Computed values

monoclinic WMoS$_2$Te$_2$ [Cm] (-0.75% biaxial strain in the (100) plane) was studied in DFT-LDA, where its directional harmonic mean hole mass ⟨1/m$_h$*⟩⁻¹ equals 1.924 m_0, its ΔE vs. the undeformed cell equals 1.554 meV per atom and its half-trace of the in-plane stress tensor (compression negative) equals -1.512 GPa.